Computed values

According to GLLB-SC, Zn6SSe3Te2 (P3m1) (at 3 GPa) has a conduction-band effective mass of 0.13 mₑ. At the GGA-PBEsol level, MnNiF4 (Cmmm, orthorhombic) (remark: doubtful) shows a conduction-band effective mass of 2.40 mₑ. According to GGA-PBE, Pb2MgSeTe2 (P-3m1) has a conduction-band effective mass of 0.24 mₑ. At the PBE+D4 level, Al5InGa2Sb2As6 (Pm, monoclinic) shows a conduction-band effective mass of 0.07 mₑ. According to GGA-PBE, InAlP2 (P3m1) (remark: doubtful) has a conduction-band effective mass of 0.14 mₑ. According to GLLB-SC, Na3SbS4 (I-43m) (at 1 GPa) has a conduction-band effective mass of 1.02 mₑ. At the GGA-PBE level, SnSi3O8 (C2, monoclinic) shows a conduction-band effective mass of 0.80 mₑ. According to optB88-vdW, Al2AsSb (R3m) has a conduction-band effective mass of 0.09 mₑ. At the r²SCAN level, HfZr3S8 (P-43m, cubic) shows a conduction-band effective mass of 0.46 mₑ. At the GFN1-xTB (tight binding) level, HfSi5C6 (P3m1, trigonal) shows a conduction-band effective mass of 4.20 mₑ. At the r²SCAN+rVV10 level, ZnSnO2 (P4mm, tetragonal) shows a conduction-band effective mass of 0.49 mₑ. At the GGA-PBE level, Ce2SnO6 (P-3m1) shows a conduction-band effective mass of 2.34 mₑ. At the GGA-PBE level, SnGeSi2O8 (P1, triclinic) shows a conduction-band effective mass of 0.73 mₑ. According to GGA-PBEsol, K2PdC2 (P-3m1, trigonal) (keeping the Rb2PdC2 lattice) has a conduction-band effective mass of 0.37 mₑ. At the GGA-PBEsol level, ZrTi3O8 (Cm, monoclinic) (remark: doubtful) shows a conduction-band effective mass of 2.15 mₑ. According to GGA-PBE, CdHgZn2Te4 (Cm, monoclinic) has a conduction-band effective mass of 0.03 mₑ. According to GGA-PBEsol, Cd3F2Br4 (I4/mmm, tetragonal) has a conduction-band effective mass of 0.26 mₑ. According to LAK, Na2H8AsPO10 (Pm, monoclinic) (under 3 GPa) (remark: doubtful: the cell isn't fully relaxed) has a conduction-band effective mass of 0.59 mₑ. At the rev-vdW-DF2 level, Hf2ZrS3Se3 (P3m1, trigonal) ((0001) biaxial strain, ε_∥ = +1.5%, ε_⊥ = 0) shows a conduction-band effective mass of 0.48 mₑ. At the DFT-LDA level, GeTiO4 (Pmn21, orthorhombic) shows a conduction-band effective mass of 0.63 mₑ. According to GLLB-SC, MgCdSe2 (R3m, rhombohedral) (under 4.5 GPa) has a conduction-band effective mass of 0.17 mₑ. At the DFT-LDA level, Pb2BiTaO6 (Amm2, orthorhombic) (sheared by +1.12% between the [001] and [100] axes) shows a conduction-band effective mass of 0.50 mₑ. At the GGA-PBE level, HfSnTe4 (I-4, tetragonal) shows a conduction-band effective mass of 0.60 mₑ. At the PBEsol+D3(BJ)-ATM level, zinc-blende BeS (remark: doubtful: the result may have an error that comes from the set-up or the analysis) shows a conduction-band effective mass of 0.35 mₑ. At the PBE+D3(BJ) level, MgAl2SnO6 (P-3m1, trigonal) (-3% isotropic strain within the (0001) plane) (remark: doubtful: the gap is so narrow that the bands may be inverted) shows a conduction-band effective mass of 0.42 mₑ. At the GGA-PBEsol level, Rb2NaBiF6 (P4/mmm) shows a conduction-band effective mass of 0.54 mₑ. At the PBEsol+D3(BJ) level, K4SnS4 (P-43m) (+1.5% biaxial strain in the (001) plane, other dimensions held) shows a conduction-band effective mass of 0.43 mₑ. According to GGA-PBE, Ga4Al3As7 (Cm, monoclinic) (Cm chemical order, 48% hetero-pairs) has a conduction-band effective mass of 0.05 mₑ. At the GGA-PBE level, Cu2InAlO4 (P2/m, monoclinic) (-2.4% isotropic strain within the (001) plane) shows a conduction-band effective mass of 0.52 mₑ. At the GGA-PBEsol level, K2Na2OI2 (I4/mmm, tetragonal) shows a conduction-band effective mass of 0.31 mₑ. According to GGA-PBEsol, Pb2TeS5 (C2/c) has a conduction-band effective mass of 0.30 mₑ. At the GGA-PBEsol level, Ga3AlAsP2Sb (Aem2, orthorhombic) (remark: doubtful) shows a conduction-band effective mass of 0.15 mₑ.